compound, symmetry, system, method, remark, result
IrGe2, C2/m, "neutral Ge vacancy (4-fold site), calculated in a cell of 36 atoms", HSE06, -, density of states within about 0.4 eV of the Fermi level 0.315 states/eV per atom
Rh2CuAl, P4/mmm, "Ga substituting for Al, 1 in 8", HSEsol, -, density of states within about 0.4 eV of the Fermi level 0.594 states/eV per atom
Pt3Cu8, C2/m, -, HSEsol, "doubtful: the k-mesh, or the interpolation on it, may be too coarse", density of states within about 0.4 eV of the Fermi level 0.221 states/eV per atom
ZrNbIr10, C2/m, -, BEEF-vdW, -, density of states within about 0.4 eV of the Fermi level 0.816 states/eV per atom
Zr3Pt4, R-3, -, AM05, -, density of states within about 0.4 eV of the Fermi level 0.665 states/eV per atom
ZrTiTe4, P2/m, "Ca substituting for Ti, 1 in 4", MS-B86bl, -, density of states within about 0.4 eV of the Fermi level 0.303 states/eV per atom
Ti2W2AlC3, P-6m2, "N substituting for C (next to 6 Ti), 16.7% N", HSE06, -, density of states within about 0.4 eV of the Fermi level 0.378 states/eV per atom
TaWSSe3, P3m1, "Bi incorporated on the W sublattice (next to 6 Se), 1/6 substitution", MS-B86bl, -, density of states within about 0.4 eV of the Fermi level 0.428 states/eV per atom
TaNi14Zn, P4/mmm, "neutral Zn antisite on the Ni site (site 5 of 5), calculated in a cell of 32 atoms", PBEsol, -, density of states within about 0.4 eV of the Fermi level 1.309 states/eV per atom; spin polarisation near the Fermi level -34.18 %; net spin moment of the cell 8.232 μB; largest spin moment on one atom 0.691 μB
TaVFe4, F-43m, -, HSE06, -, density of states within about 0.4 eV of the Fermi level 0.298 states/eV per atom; spin polarisation near the Fermi level 49.14 %; largest spin moment on one atom 2.752 μB
MgLaRh4, F-43m, "neutral Rh-on-Mg antisite, 24-atom cell", HSE06, -, density of states within about 0.4 eV of the Fermi level 0.719 states/eV per atom
Ca4CuGa, I422, "neutral Ga vacancy, calculated in a cell of 24 atoms", HSE06, -, density of states within about 0.4 eV of the Fermi level 0.673 states/eV per atom
A15 Mo3Sn, -, "Sc incorporated on the Mo sublattice, 1/24 substitution", LDA, -, density of states within about 0.4 eV of the Fermi level 0.567 states/eV per atom
SiSn, Fmmm, "neutral H in an interstitial position, calculated in a cell of 32 atoms", r²SCAN+D3(BJ)+SOC, -, density of states within about 0.4 eV of the Fermi level 0.166 states/eV per atom
Mg2RhAu, Fm-3m, "Mn incorporated on the Rh sublattice, 1/8 substitution", PBEsol, -, density of states within about 0.4 eV of the Fermi level 0.433 states/eV per atom; spin polarisation near the Fermi level -7.05 %; net spin moment of the cell 4.172 μB; largest spin moment on one atom 3.870 μB
Ca2Au3Ga4Al, P-4m2, "neutral Ga vacancy (site 1 of 3), calculated in a cell of 30 atoms", PBEsol, -, density of states within about 0.4 eV of the Fermi level 0.416 states/eV per atom
Nb2MoCu, P4/mmm, "W substituting for Mo, 1 in 8", r²SCAN+SOC, -, density of states within about 0.4 eV of the Fermi level 0.736 states/eV per atom
Ir, I4/mmm, -, LDA, -, density of states within about 0.4 eV of the Fermi level 0.974 states/eV per atom
Sc5Si3, P63/mcm, "Ca incorporated on the Sc sublattice (8-fold site), 1/30 substitution", LDA, -, density of states within about 0.4 eV of the Fermi level 0.699 states/eV per atom
Zr2InN, P63/mmc, "Sc substituting for Zr, 1 in 16", r²SCAN+SOC, -, density of states within about 0.4 eV of the Fermi level 0.381 states/eV per atom
CuGeAsS, R3m, "P substituting for As, 12.5% P", LDA, -, density of states within about 0.4 eV of the Fermi level 0.109 states/eV per atom
CaNb3O8, P1, "Ti incorporated on the Nb sublattice (site 3 of 3), 1/9 substitution", r2SCAN, -, density of states within about 0.4 eV of the Fermi level 0.168 states/eV per atom; spin polarisation near the Fermi level 50.89 %; net spin moment of the cell 1.964 μB; largest spin moment on one atom 0.382 μB
MgYSc2Cu4, R-3m, "Ag incorporated on the Cu sublattice (11-fold site), 1/16 substitution", HSE06, -, density of states within about 0.4 eV of the Fermi level 0.525 states/eV per atom
PdF5, C2/c, "neutral F vacancy (site 3 of 3), calculated in a cell of 36 atoms", HISS, -, density of states within about 0.4 eV of the Fermi level 0.382 states/eV per atom
PdCu2In, P4/mmm, "neutral Pd antisite on the In site, calculated in a cell of 32 atoms", rev-vdW-DF2, -, density of states within about 0.4 eV of the Fermi level 0.335 states/eV per atom
Ca2Ru3CoB4, P-4m2, "Pd substituting for Ru (site 3 of 3), 1 in 12", HSE06, -, density of states within about 0.4 eV of the Fermi level 0.274 states/eV per atom
Sc2Ge2Te5, R3m, "neutral Ge interstitial, calculated in a cell of 36 atoms", r²SCAN+SOC, -, density of states within about 0.4 eV of the Fermi level 0.229 states/eV per atom
BaGa4Al3, P4/mmm, "Zn incorporated on the Al sublattice (8-fold site), 16.7% Zn substitution", LDA, "doubtful: the k-mesh, or the interpolation on it, may be too coarse", density of states within about 0.4 eV of the Fermi level 0.245 states/eV per atom
CaRhZn, Pnma, -, PBEsol, -, density of states within about 0.4 eV of the Fermi level 0.431 states/eV per atom; shear modulus (Hill average) 29.80 GPa; Young's modulus (Hill average) 80.04 GPa; Poisson's ratio (Hill average) 0.343; longitudinal speed of sound in a polycrystal 4.487 km/s; transverse speed of sound in a polycrystal 2.195 km/s
Ti4GaGeN2, P-6m2, -, rev-vdW-DF2, -, density of states within about 0.4 eV of the Fermi level 0.506 states/eV per atom
Ca3Ni4Si4, I-43m, "neutral Ni antisite on the Si site, calculated in a cell of 33 atoms", HISS, "doubtful: the average over energy may be far from the value at the Fermi level itself, and can even change the other way", density of states within about 0.4 eV of the Fermi level 0.402 states/eV per atom
Sn3Si5Ge8, R3m, "neutral Si-on-Ge antisite (site 7 of 8), 48-atom cell", PBEsol, doubtful: it relaxed to a cell whose proportions differ from the given one's by over 8%, density of states within about 0.4 eV of the Fermi level 0.090 states/eV per atom